Calculated properties

1. ZrMnZn2Cu2 in Imm2: hybrid DFT (HSE06) average DOS within approximately ±0.4 eV of the Fermi level 0.424 states/eV per atom, spin polarization near the Fermi level -73.50 %, largest single-site spin moment (m_max) 4.257 μ_B
2. Ta2TiSi2C5 in P3m1, substitutional boron impurity at the carbon site (next to 4 Si), 1 in 15: DFT (r2SCAN) lattice constant a 3.272 Å, lattice parameter c 13.54 Å, doped-site bond distance d_avg, averaged over the 4 nearest neighbours 2.019 Å, relative change in volume per atom 1.465 %
3. Hg4AgPd4 in I4/mmm: DFT (r2SCAN) (remark: doubtful: the cell and its end members may not have kept one structure) energy relative to the composition-weighted average of Hg4Ag5 and Hg4Pd5 in their I4/mmm forms -18.62 meV per atom
4. TiAu2Ga in P4/mmm: DFT (PBEsol) calculated band-gap energy 0.00 eV